First-principles data

formula  space group  method  bulk modulus [GPa]  experimental value
Sc₂O₂Se  No. 164  DFT (r2SCAN)  137  -
Tm₄ZrN₅  No. 12  DFT (r2SCAN)  204  -
Zr₂TaC₂  No. 12  DFT (r2SCAN)  191  -
WC-type ZrSe  P-6m2  r2SCAN+rVV10  130  -
Sb₃Te₂Se₂  No. 12  r2SCAN+rVV10  34  -
orthorhombic LaTiO₃  No. 62  r2SCAN+U  168  -
CaPdIn  No. 189  r2SCAN+rVV10  72  -
TbNb₆Sn₆  No. 191  DFT (r2SCAN)  126  -
Nb₃GaC₂  No. 194  DFT (r2SCAN)  219  -
orthorhombic ScRuSi  -  DFT-PBEsol  164  -
Li₂CdGe  No. 225  r2SCAN+rVV10  47  -
ThRe2SiC  Cmcm  DFT (r2SCAN)  231  -
LaGaTeO₆  No. 149  DFT (r2SCAN)  146  -
YbHg₂  No. 191  DFT (r2SCAN)  54  -
TlSb₃S₅  No. 14  r2SCAN+rVV10  24  -
LiVOF3  P21  r2SCAN+U  44  -
Sc₂Zr₃Ge₄  No. 14  DFT (r2SCAN)  112  -
KLaNb₂O₇  No. 38  r2SCAN+rVV10  82  -
OsSn  No. 198  DFT (r2SCAN)  188  -
Ho₄C₂As  No. 63  DFT (r2SCAN)  102  -
Y₃InO₆  No. 148  r2SCAN+rVV10  156  -
InO  I4/mmm  DFT (r2SCAN)  96  -
Cs3Rb(O2)4  I-42m  DFT (r2SCAN)  16  -
Ta₄AlC₃ MAX phase  -  DFT (r2SCAN)  248  bulk modulus 260 GPa